DFT results

ordered Sn₀.₇₅Ge₀.₂₅O₂ (space group #71), substitutional Ga on the Sn site (site 2 of 2), 1 out of 6 / HSE06+D3(BJ) (remark: doubtful) / net spin moment of the cell: 0.989 μB
zinc-blende GaP (space group F-43m), neutral Ga vacancy, 32-atom cell, Ga-rich / PBE+D3(BJ) (remark: doubtful: it includes the strain energy of another functional's geometry) / formation energy: 4.45 eV
A15 Cr₃Si, substitutional Al on the Si site, 1 out of 8 / GGA-PBE / lattice constant a: 4.521 Å / mean distance from the doped site to its 12 nearest neighbours: 2.553 Å / change in volume per atom: 0.661 %
CsSrBr3 (space group Pnma), (001) surface, 12.1 Å film / GGA-PBEsol / theoretical band gap: 4.05 eV
MgSn2O5 (space group Cmcm) / GGA-PBEsol / volume: 13.0 Å³ per atom
GaAl4PSb4 (space group R3m), (11-20) surface, 8.5 Å film / r²SCAN (remark: doubtful: it includes the strain energy of another functional's geometry) / surface energy: 0.59 J/m²
thallium strontium iodide TlSrI₃ (space group #63) / GGA-PBEsol / volume: 41.2 Å³ per atom
ZrSn3S8 (space group R-3m), Se substituting for S (next to 3 Sn), 1 in 16 / r²SCAN / lattice constant a: 7.423 Å / lattice constant c: 18.13 Å / mean distance from the doped site to its 3 nearest neighbours: 2.679 Å / change in volume per atom: 0.949 %